Computed values

Calculations on an Au dopant on a Pb site (site 4 of 7) in Pb7S3SeTe3 in Cm (1/21 substitution) with r²SCAN yield an a-axis length of 7.756 Å, a cell length b of 4.405 Å, a c-axis lattice parameter of 24.94 Å, a mean distance between the dopant and its 6 nearest neighbours of 2.854 Å and a relative variation of the volume per atom of -0.216 %. As measured, MgSe (Fm-3m) has a = 5.45 Å (rock-salt, 298 K) and a density of 4.21 g/cm³ (rock salt). With HSE, we obtain for NaCl-type magnesium selenide an a-axis length of 5.456 Å, a D_calc of 4.223 g/cc, an average nearest-neighbor distance ⟨dNN⟩ of 2.728 Å and an average bond length from Se to its 6 closest atoms of 2.728 Å. Calculations on Sc4BiAsSe2 in P2/m with r²SCAN yield an a-axis length of 6.848 Å, a cell length b of 3.950 Å and a c-axis lattice parameter of 6.923 Å. Calculations on an Er dopant on a Mo site in rocksaline MgMoN2 (1/8 substitution) with GGA-PBEsol yield an a-axis length of 2.946 Å, a c-axis lattice parameter of 10.48 Å, a mean distance between the dopant and its 6 nearest neighbours of 2.216 Å and a relative variation of the volume per atom of 3.013 %. With r²SCAN, we obtain for KNaPdSe2 in Cmc21 an a-axis length of 3.770 Å, a cell length b of 11.47 Å and a c-axis lattice parameter of 11.60 Å. With r²SCAN, we obtain for a Ga dopant on a Sn site in InSnSb in P3m1 (x_Ga = 11.1%) an a-axis length of 4.323 Å, a c-axis lattice parameter of 5.442 Å, a mean distance between the dopant and its 6 nearest neighbours of 2.875 Å and a relative variation of the volume per atom of -0.610 %. With r2SCAN+rVV10, we obtain for an Al dopant on a Sn site (site 3 of 5) in Sn7GeO8 in P4mm (1/14 substitution) an a-axis length of 5.287 Å, a c-axis lattice parameter of 9.308 Å, a mean distance between the dopant and its 4 nearest neighbours of 1.836 Å and a relative variation of the volume per atom of -2.945 %. In the lab, Fe13Ge3 (Pm-3m) shows a = 5.763 Å. Calculations on Fe13Ge3 in Pm-3m with r²SCAN yield an a-axis length of 5.769 Å, a D_calc of 8.165 g/cc, an average nearest-neighbor distance ⟨dNN⟩ of 2.475 Å and an average bond length from Ge to its 8 closest atoms of 2.513 Å. With r²SCAN, we obtain for a P dopant on an O site in Ba2HfNbO6 in I4/mmm (1/18 substitution) an a-axis length of 5.976 Å, a c-axis lattice parameter of 8.275 Å, a mean distance between the dopant and its 2 nearest neighbours of 2.324 Å and a relative variation of the volume per atom of 4.208 %. Calculations on a Mn dopant on a Ti site in TiCo in Pm-3m (1/16 substitution) with GGA-PBEsol yield an a-axis length of 2.934 Å, a mean distance between the dopant and its 8 nearest neighbours of 2.548 Å and a relative variation of the volume per atom of -0.652 %. Calculations on Au3Cu8 in C2/m with r²SCAN yield an a-axis length of 8.376 Å, a cell length b of 3.719 Å and a c-axis lattice parameter of 9.669 Å. With r²SCAN, we obtain for Hf2PdNi3Al2 in P-4m2 an a-axis length of 4.325 Å and a c-axis lattice parameter of 6.182 Å. Calculations on a Mg dopant on a Ba site (site 2 of 3) in 6H-Ba4Ta2O9 in P6_3/m (1/8 substitution) with r²SCAN yield an a-axis length of 5.964 Å, a c-axis lattice parameter of 15.62 Å, a mean distance between the dopant and its 6 nearest neighbours of 2.139 Å and a relative variation of the volume per atom of -9.528 %. With GGA-PBEsol, we obtain for a (001) film of CaMgS2 (~8 Å thick, indexed on the ordered crystal's axes) an a-axis length of 4.033 Å, a cell length b of 15.79 Å, an average nearest-neighbor distance ⟨dNN⟩ of 2.535 Å and a thickness between the outermost atoms of 5.667 Å. With r²SCAN, we obtain for Pb substituting for P in BaAu2P4 in Fddd (1 in 16) an a-axis length of 6.400 Å, a cell length b of 9.262 Å, a c-axis lattice parameter of 22.69 Å, a mean distance between the dopant and its 3 nearest neighbours of 2.710 Å and a relative variation of the volume per atom of 3.015 %. With r²SCAN, we obtain for Pt3Ag2 in P-3m1 an a-axis length of 2.768 Å and a c-axis lattice parameter of 11.97 Å. With GGA-PBEsol, we obtain for a Cu dopant on a Pd site (next to 6 Co, 2 Ni and 4 Pd) in Co7Pd3Ni2 in Amm2 (1/9 substitution) an a-axis length of 8.156 Å, a cell length b of 2.561 Å, a c-axis lattice parameter of 13.20 Å, a mean distance between the dopant and its 12 nearest neighbours of 2.574 Å and a relative variation of the volume per atom of -0.866 %. With r²SCAN, we obtain for Ga substituting for Al (3-fold site) in Ba2Sr3Al5Sn in P-6m2 (1 in 20) an a-axis length of 5.916 Å, a c-axis lattice parameter of 10.94 Å, a mean distance between the dopant and its 3 nearest neighbours of 2.672 Å and a relative variation of the volume per atom of -0.373 %. Calculations on HfIrSb in P-42m with r²SCAN yield an a-axis length of 6.413 Å, a c-axis lattice parameter of 6.233 Å, a D_calc of 12.76 g/cc, an average nearest-neighbor distance ⟨dNN⟩ of 2.735 Å and an average bond length from Hf to its 4 closest atoms of 2.738 Å. When Ba3In2O5Cl2 (I4/mmm) is measured, a = 4.236, c = 24.929 Å. Calculations on Ba3In2O5Cl2 in I4/mmm with r²SCAN yield an a-axis length of 4.255 Å and a c-axis lattice parameter of 25.12 Å. With r²SCAN, we obtain for SrCaNI in P-6m2 an a-axis length of 3.907 Å and a c-axis lattice parameter of 15.03 Å. Calculations on a Co dopant on a Cr site in CrRh2Sn in P4/mmm (1/8 substitution) with r²SCAN yield an a-axis length of 4.157 Å, a c-axis lattice parameter of 3.532 Å, a mean distance between the dopant and its 12 nearest neighbours of 2.785 Å and a relative variation of the volume per atom of -0.489 %. With r²SCAN, we obtain for a Mn dopant on a Ti site (6-fold site) in Ti3Fe4P4 in Immm (1/9 substitution) (remark: doubtful: the cells may be in different spin or electronic states, so their differences needn't come from the stated change) an a-axis length of 3.570 Å, a cell length b of 6.364 Å, a c-axis lattice parameter of 11.85 Å, a mean distance between the dopant and its 6 nearest neighbours of 2.619 Å and a relative variation of the volume per atom of 2.283 %. With r²SCAN, we obtain for Pt2Cu3 in Pm an a-axis length of 6.442 Å, a cell length b of 2.706 Å and a c-axis lattice parameter of 7.787 Å. Calculations on a Mo dopant on a Nb site in Ag3NbS2Se2 in Cmm2 (1/4 substitution) with r²SCAN yield an a-axis length of 8.462 Å, a cell length b of 8.878 Å, a c-axis lattice parameter of 6.086 Å, a mean distance between the dopant and its 4 nearest neighbours of 2.374 Å and a relative variation of the volume per atom of 0.055 %. With r²SCAN, we obtain for Br substituting for Se in Cs4KCuO2Se in P4/mmm (1 in 4) an a-axis length of 5.967 Å, a c-axis lattice parameter of 8.756 Å, a mean distance between the dopant and its 12 nearest neighbours of 4.068 Å and a relative variation of the volume per atom of 0.649 %. With r²SCAN, we obtain for a W dopant on an Al site in CsCl-type cobalt aluminide (1/16 substitution) an a-axis length of 2.845 Å, a mean distance between the dopant and its 8 nearest neighbours of 2.447 Å and a relative variation of the volume per atom of 2.304 %. Calculations on Ba2Ag3GaAl4 in P-4m2 with r²SCAN yield an a-axis length of 4.585 Å and a c-axis lattice parameter of 11.17 Å. Calculations on a Pt dopant on a Co site in Zr5CoPb3 in P6_3/mcm (1/4 substitution) with GGA-PBEsol yield an a-axis length of 8.716 Å, a c-axis lattice parameter of 5.826 Å, a mean distance between the dopant and its 6 nearest neighbours of 2.701 Å and a relative variation of the volume per atom of 0.744 %. With r²SCAN, we obtain for a Na dopant on a Ca site (11-fold site) in Ca3SiO in Imma (1/18 substitution) an a-axis length of 6.656 Å, a cell length b of 9.310 Å, a c-axis lattice parameter of 6.653 Å, a mean distance between the dopant and its 2 nearest neighbours of 2.371 Å and a relative variation of the volume per atom of -0.616 %. With r²SCAN, we obtain for a Co dopant on a Zn site in sphalerite (zinc(II) sulfide) (1/27 substitution) an a-axis length of 5.386 Å, a mean distance between the dopant and its 4 nearest neighbours of 2.301 Å and a relative variation of the volume per atom of -0.207 %. With r²SCAN, we obtain for a Si dopant on an Al site (4-fold site) in Ba3Sr2Al5Sn in P-6m2 (1/20 substitution) an a-axis length of 5.994 Å, a c-axis lattice parameter of 10.98 Å, a mean distance between the dopant and its 4 nearest neighbours of 2.624 Å and a relative variation of the volume per atom of -0.127 %.